DFT results

Q: What does r2SCAN with half a core hole give for an O atom (neighbours Ga at 1.94 Å (which has 5 O), In at 2.16 Å (5 O), In at 2.16 Å (6 O), Ga at 2.31 Å (5 O)) in amorphous InGaZnO4 generated with a cooling rate of 3 K/ps (quenched, defect-free, sample ID 1, 1 eV broadening applied, energy calibrant: measured ZnO peak) (remark: such values missed their lab check; a learned potential made the glass)?
A: The onset of the O K-edge absorption (where the cross-section reaches 0.25 Mb) is 531.76 eV, the centroid of the O K-edge absorption (over 528 to 548 eV) is 538.99 eV, the peak energy of the O K-edge absorption (1st of 3 peaks) is 534.3 eV, the peak energy of the O K-edge absorption (2nd of 3 peaks) is 540.0 eV and the peak energy of the O K-edge absorption (3rd of 3 peaks) is 545.7 eV.

Task: estimate the r2SCAN with a full core hole result for an O atom (neighbours Zn at 1.98 Å (which has 4 O), In at 2.07 Å (4 O), Zn at 2.09 Å (4 O), Zn at 2.13 Å (4 O); 2.54 Å from the defect) at an O vacancy (charge +2; the missing O was bonded to 2 In and 2 Zn; nearest metals In at 2.5 Å, Zn at 2.6 Å, Zn at 2.6 Å, Zn at 2.6 Å and In at 2.7 Å) in amorphous In-Ga-Zn-O (In:Ga:Zn = 5:1:6) (1 eV broadening applied, energy calibrant: measured ZnO peak) (remark: such values missed their lab check; a learned potential made the glass).
Answer: onset of the O K-edge absorption (where the cross-section reaches 0.25 Mb) 530.93 eV, centroid of the O K-edge absorption (over 528 to 548 eV) 538.64 eV, peak energy of the O K-edge absorption (1st of 5 peaks) 533.3 eV, peak energy of the O K-edge absorption (2nd of 5 peaks) 534.8 eV, peak energy of the O K-edge absorption (3rd of 5 peaks) 537.4 eV and peak energy of the O K-edge absorption (4th of 5 peaks) 539.2 eV

Task: estimate the r2SCAN with a full core hole result for an O atom (neighbours In at 2.07 Å (which has 5 O), In at 2.09 Å (6 O), In at 2.12 Å (6 O)) in amorphous In-Ga-Zn-O (In:Ga:Zn = 2:2:1) (quenched, defect-free, sample ID 2, 1 eV broadening applied, energy calibrant: measured ZnO peak) (remark: such values missed their lab check; a learned potential made the glass).
Answer: onset of the O K-edge absorption (where the cross-section reaches 0.25 Mb) 531.22 eV, centroid of the O K-edge absorption (over 528 to 548 eV) 538.25 eV, peak energy of the O K-edge absorption (1st of 4 peaks) 533.2 eV, peak energy of the O K-edge absorption (2nd of 4 peaks) 536.9 eV, peak energy of the O K-edge absorption (3rd of 4 peaks) 539.3 eV and peak energy of the O K-edge absorption (4th of 4 peaks) 546.6 eV

Q: What does r2SCAN with half a core hole give for an O atom (of a hydroxyl; neighbours Ga at 2.05 Å (which has 5 O), In at 2.28 Å (5 O), In at 2.34 Å (6 O); H at 0.991 Å; 0.99 Å from the defect) at interstitial H (charge +1; as a hydroxyl; nearest metals Ga at 2.4 Å, Zn at 2.6 Å, In at 2.6 Å, Ga at 2.7 Å and Zn at 2.9 Å) in amorphous In-Ga-Zn-O (In:Ga:Zn = 1:3:2) (1 eV broadening applied, energy calibrant: measured ZnO peak) (remark: such values missed their lab check; a learned potential made the glass)?
A: The onset of the O K-edge absorption (where the cross-section reaches 0.25 Mb) is 533.31 eV, the centroid of the O K-edge absorption (over 528 to 548 eV) is 540.02 eV, the peak energy of the O K-edge absorption (1st of 4 peaks) is 536.3 eV, the peak energy of the O K-edge absorption (2nd of 4 peaks) is 539.8 eV, the peak energy of the O K-edge absorption (3rd of 4 peaks) is 541.3 eV and the peak energy of the O K-edge absorption (4th of 4 peaks) is 542.9 eV.

Task: estimate the r2SCAN with half a core hole result for an O atom (neighbours Zn at 1.98 Å (which has 4 O), Zn at 2.03 Å (4 O), In at 2.15 Å (5 O), In at 2.28 Å (4 O); 2.82 Å from the defect) at an O vacancy (charge 0; the missing O was bonded to 2 In and 2 Zn; nearest metals In at 2.1 Å, Zn at 2.1 Å, Zn at 2.6 Å, In at 3.2 Å and In at 3.5 Å) in amorphous In-Ga-Zn oxide (In:Ga:Zn = 4:2:3) (1 eV broadening, energy scale calibrated to ZnO's measured peak) (remark: such values missed their lab check; a learned potential made the glass; it may ionize in a larger cell; includes a lasting rearrangement of the glass).
Answer: onset of the O K-edge absorption (where the cross-section reaches 0.25 Mb) 530.58 eV, centroid of the O K-edge absorption (over 528 to 548 eV) 538.20 eV, peak energy of the O K-edge absorption (1st of 2 peaks) 534.9 eV and peak energy of the O K-edge absorption (2nd of 2 peaks) 538.2 eV

Q: What does LAK with a full core hole on r2SCAN geometries give for an O atom (neighbours Ga at 1.84 Å (which has 4 O), In at 2.10 Å (5 O), In at 2.17 Å (5 O)) in amorphous In-Ga-Zn oxide (In:Ga:Zn = 2:1:1) (defect-free, quenched sample 1, 1 eV broadening, energy scale calibrated to ZnO's measured peak) (remark: such values missed their lab check; a learned potential made the glass)?
A: The onset of the O K-edge absorption (where the cross-section reaches 0.25 Mb) is 531.91 eV, the centroid of the O K-edge absorption (over 528 to 548 eV) is 538.32 eV, the peak energy of the O K-edge absorption (1st of 2 peaks) is 533.7 eV and the peak energy of the O K-edge absorption (2nd of 2 peaks) is 539.7 eV.

Task: estimate the LAK with a full core hole on r2SCAN geometries result for an O atom (neighbours Ga at 1.83 Å (which has 3 O), Zn at 2.04 Å (4 O), Zn at 2.12 Å (4 O), Zn at 2.21 Å (3 O); 2.49 Å from the defect) at an O vacancy (charge 0; the missing O was bonded to 1 Ga and 3 Zn; nearest metals Zn at 1.4 Å, Zn at 1.6 Å, Zn at 2.0 Å, Ga at 2.5 Å and Zn at 2.9 Å) in amorphous In-Ga-Zn-O (In:Ga:Zn = 1:3:6) (1 eV broadening applied, energy calibrant: measured ZnO peak) (remark: such values missed their lab check; a learned potential made the glass).
Answer: onset of the O K-edge absorption (where the cross-section reaches 0.25 Mb) 531.20 eV, centroid of the O K-edge absorption (over 528 to 548 eV) 538.37 eV, peak energy of the O K-edge absorption (1st of 4 peaks) 533.4 eV, peak energy of the O K-edge absorption (2nd of 4 peaks) 537.0 eV, peak energy of the O K-edge absorption (3rd of 4 peaks) 539.7 eV and peak energy of the O K-edge absorption (4th of 4 peaks) 545.4 eV

Q: What does LAK with a full core hole on r2SCAN geometries give for an O atom (neighbours In at 2.05 Å (which has 5 O), In at 2.25 Å (5 O), In at 2.27 Å (5 O), In at 2.32 Å (6 O)) in amorphous In-Ga-Zn-O (In:Ga:Zn = 3:1:1) (quenched, defect-free, sample ID 1, 1 eV broadening applied, energy calibrant: measured ZnO peak) (remark: such values missed their lab check; a learned potential made the glass)?
A: The onset of the O K-edge absorption (where the cross-section reaches 0.25 Mb) is 531.48 eV, the centroid of the O K-edge absorption (over 528 to 548 eV) is 538.15 eV, the peak energy of the O K-edge absorption (1st of 3 peaks) is 533.2 eV, the peak energy of the O K-edge absorption (2nd of 3 peaks) is 537.9 eV and the peak energy of the O K-edge absorption (3rd of 3 peaks) is 546.0 eV.